First-principles data

titanium(IV) oxide (Pnma), (010)-oriented surface, thickness t = 7.5 Å
functional: HSE
ionization energy: 8.8 eV
lab value: TiO2 (phase not stated): ionisation energy = 7.3 eV